Simulation summary

Calculations on the (100) surface of BaSnNb2O8 in C2/m (4.5 Å film) with DFT (PBEsol) yield an E_vac − E_CBM of 4.25 eV. With hybrid DFT (HSE06), we obtain for Y_Ca in sodalite-type Al6Ca4O13 (1 out of 8) (remark: doubtful: it includes the strain energy of another functional's geometry) a substitution energy E_sub of 0.85 eV. With hybrid DFT (HSE06), we obtain for neutral Sb_i in Ba6RhSb2 in P31m (27 atoms per supercell, pure elements as reference) (remark: doubtful: it includes the strain energy of another functional's geometry) a ΔEf of -2.33 eV. With PET-OMAD-S (machine-learned potential), we obtain for I_Te (site 2 of 3) in CdHg3Te4 in Pmn2_1 (1 out of 16) a substitution energy E_sub of -0.39 eV. With DFT (r2SCAN), we obtain for neutral F_i in BaO4U in Pbcm (24-atom host supercell) a total spin moment ms of the cell of 0.998 μB and a highest spin moment of any atom of 0.613 μB. Calculations on MnNi5(100) in Cmmm (3.5 Å slab) with hybrid DFT (HSE06) yield a magnetic moment per atom of 1.46 Bohr magnetons per atom. With DFT (PBEsol), we obtain for HgPb2Se8Sn4Zn in C2/m a density of states within about 0.4 eV of the Fermi energy of 0.252 states/eV per atom. Calculations on Hf3STe5 in P3m1 with optB88-vdW yield a density of states within about 0.4 eV of the Fermi energy of 0.224 states/eV per atom. Calculations on the (010) surface of MgHgS2 in Pna21 (8.1 Å film) with AM05 yield an E_vac − E_CBM of 3.86 eV. Calculations on Co5In2Ni in Cm with DFT (r2SCAN) yield a density of states within about 0.4 eV of the Fermi energy of 0.848 states/eV per atom, a spin polarisation near the Fermi level of -63.16 % and a highest spin moment of any atom of 2.127 μB. Calculations on neutral Cu_Pd in Cu6PdPt in P4/mmm (32 atoms per supercell, pure elements as reference) with hybrid DFT (HSE06) (remark: doubtful: it includes the strain energy of another functional's geometry) yield a ΔEf of 0.47 eV. With MACE-MPA-0 (machine-learned potential), we obtain for Ag5Al2(10-11) in R-3m (10.0 Å slab) (remark: doubtful: the cells may differ in a second way, such as a distortion that only some of them made, so their differences needn't come from the stated change) a surface energy per unit area of 0.79 J/m2. With DFT (r2SCAN), we obtain for Bi_Ge (site 2 of 3) in Ge3Sb2SeTe5 in P1 (1 out of 9) a density of states within about 0.4 eV of the Fermi energy of 0.343 states/eV per atom. Calculations on AlCoRh2(11-20) in P3m1 (6.7 Å slab) with PBEsol+DMFT yield a largest long-lived d-shell local moment in the paramagnetic state of 1.339 μB, an instantaneous d-shell moment (maximum over sites) of 1.770 μB and a mass enhancement m*/m of 2.272. Calculations on GeHf3Si2Ti3(10-10) in P-62m (12.1 Å slab) with DFT (r2SCAN) yield a calculated energy gap of 0.00 eV. With DFT (PBEsol), we obtain for K2Sr2Ge2O7 in P-3 an average volume per atom of 18.1 Å3/atom. Calculations on Hg2SeTe(110) in I-42d (6.7 Å slab) with GW (G₀W₀@PBEsol) yield a calculated lowest direct bandgap of 1.596 eV. Calculations on C5MoTa2Zr2(010) in Imm2 (6.8 Å slab) with DFT (r2SCAN) yield a calculated energy gap of 0.00 eV. Calculations on neutral V_Mg (next to 1 La, 6 Mg and 3 Rh) in LaMg9Rh3 in P-1 (26 atoms per supercell, pure elements as reference) with MACE-MPA-0 (machine-learned potential) yield a ΔEf of 0.78 eV. Calculations on scheelite O4SmV with hybrid DFT (HSE06) yield a calculated energy gap of 0.00 eV. Calculations on Sn_Bi in BiInPt5 in P4/mmm (1 out of 4) with DFT (r2SCAN) yield a density of states within about 0.4 eV of the Fermi energy of 0.357 states/eV per atom. With DFT-LDA, we obtain for O6PdPtSe2 in P-1 (remark: doubtful: it includes the strain energy of another functional's geometry) a mixing enthalpy with respect to P21/m PdSeO3 and P21/m PtSeO3 of -0.479 meV/atom. Calculations on CsS3V(110) in P-1 (9.9 Å slab) with DFT (PBEsol) (remark: doubtful: the gap is so narrow that the bands may be crossed or inverted) yield a calculated energy gap of 0.02 eV. Calculations on Sb_Cu in hexagonal delafossite CuO2Y (1 out of 8) with hybrid DFT (HSE06) (remark: doubtful: it includes the strain energy of another functional's geometry) yield a substitution energy E_sub of 2.30 eV.